First-principles data

crystal	symmetry	system	functional	remark	E_vac − E_VBM [eV]
PbCdBr2I2	C2/m	sheet, 3 layers	r²SCAN+D3(BJ)	-	6.68
tetragonal HgP2	P4_32_12	(001)-oriented surface, 4.9 Å slab	r²SCAN	-	4.93
rhombohedral WSTe	R3m	2D sheet, 4 monolayers	r²SCAN+rVV10+SOC	doubtful	3.57
orthorhombic SrO3	Aea2	(100)-oriented surface, 14.7 Å slab	r²SCAN	-	4.31
orthorhombic sodium peroxide (NaO)	Cmce	(110)-oriented surface, 10.7 Å slab	TASK	-	2.98
monoclinic CsCaMnCl6	C2	(100)-oriented surface, 3.5 Å slab	r²SCAN	-	7.22
rhombohedral BaCoF6	R-3m	(11-20)-oriented surface, 10.9 Å slab	HSE	doubtful: the cell isn't fully relaxed	10.28
YTlSeTe	P-6m2	(11-20) surface, 4.2 Å film	GGA-PBEsol	-	5.33
monoclinic HfSn3S5Se3	Pm	2D sheet, thickness 1 layer	optB88-vdW	-	6.29
monoclinic InAlCl6	C2	2D sheet, 4 monolayers	HISS	-	9.50
SrSnS2	P21/m	(010) surface, 6.2 Å film	PBEsol+D3(BJ)	-	4.13
rhombohedral KNCO	R3m	(11-20)-oriented surface, 12.5 Å slab	HISS	-	7.12
rhombohedral NiPtO3	R-3	(11-20)-oriented surface, 10.3 Å slab	HSE	not the ground state; doubtful	6.99
ZrTeHI	-	Sb substituting for Te in a sheet, 1 in 9	HSEsol	doubtful	4.46
AlB2N3	-	O substituting for N in a sheet, 16.7% O	r²SCAN	doubtful	4.10
FrICl2	R-3m	(10-10) surface, 10.9 Å film	GGA-PBEsol	-	5.80
tetragonal Cs2IrFCl5	I4mm	(100)-oriented surface, 10.7 Å slab	r²SCAN+D3(BJ)	-	6.15
orthorhombic barium cobaltite (BaCoO3)	Cmcm	(100)-oriented surface, 5.7 Å slab	HSE	-	5.02
TiP2O6F2	P-3	sheet, 2 layers	HSE06+D3	-	9.65
MoReS4	-	2D sheet	TASK	-	4.86
orthorhombic HgNO3I	Pnma	2D sheet, 2 monolayers	rVV10	-	6.57
monoclinic SiSTe	P2_1/c	2D sheet, 2 monolayers	HSE06+D3	-	6.19
Sc6TeO12	R-3	(10-11) surface, 11.8 Å film	N12-SX	-	7.15
monoclinic BaScAuSe3	P2_1/m	(010)-oriented surface, 10.2 Å slab	HSE	-	5.41
Sr2Sc2O5	C2/m	(010) surface, 6.2 Å film	HSE	-	5.00
tetragonal FrLiMgTe2	I-4m2	(100)-oriented surface, 6.9 Å slab	r²SCAN+D3(BJ)-ATM	doubtful: the cells may differ in a second way, such as a distortion that only some of them made, so their differences needn't come from the stated change	4.36
monoclinic Ta2SnO6	C2/m	(010)-oriented surface, 7.7 Å slab	r²SCAN+rVV10	-	5.69
monoclinic RhNbO4	P2/c	(010)-oriented surface, 17.1 Å slab	HISS	-	8.48
orthorhombic MoSTe	Imm2	2D sheet, 2 monolayers	optB88-vdW	-	5.06
Mg2GeSiO6	P21/c	(010) surface, 10.1 Å film	HSE	-	7.34
trigonal InAlPSb	P3m1	(11-20)-oriented surface, 8.5 Å slab	r²SCAN	-	5.37
Pb3Sn2SeTe4	Imm2	(100) surface, 4.5 Å film	r²SCAN+rVV10	-	4.58